crystal  system  method  remark  net GPC (Mo, 100 °C) [atoms/nm²]  net GPC (Mo, 400 °C) [atoms/nm²]
thermal atomic layer deposition of Mo on Mo(110) from MoCl4 and (CH3)2NNH2, with MoCl4 dosed first  doses: 10 Pa for 2 s then 100 Pa for 10 s, with 5 s purges  a mean-field microkinetic model on optB88-vdW//rev-vdW-DF2 (worse than guessing on published processes)  this model missed its lab check; no growth of Mo, with solid MoCl2 favoured; that may be false, as this functional puts deposition too far uphill  0.00  0.00